First-principles data

compound  case  theory  remark  result
SiH3SiHSiH3 adsorbed on Si-terminated CoSi2(111) precovered with 3.6 CO per nm²  1.12 nm² cell  rev-vdW-DF2  an adsorbed state may be short-lived  d(Si_ads–Co_surf), shortest 2.37 Å; nearest-neighbor distance from adsorbate Si to surface Si 2.64 Å; largest Si-H bond length inside the adsorbate 1.51 Å; maximum Si-Si bond length within the adsorbate 2.41 Å
SiH2I adsorbed on Co/Si-terminated CoSi(100) precovered with 1.9 (EtCp) per nm²  1.56 nm² of surface per periodic cell  rev-vdW-DF2  -  d(Si_ads–Co_surf), shortest 2.21 Å; nearest-neighbor distance from adsorbate Si to surface Si 2.66 Å; d(H_ads–Co_surf), shortest 1.57 Å; d(I_ads–Co_surf), shortest 2.64 Å; largest Si-H bond length inside the adsorbate 1.75 Å; adsorbate Si–I bond length 2.81 Å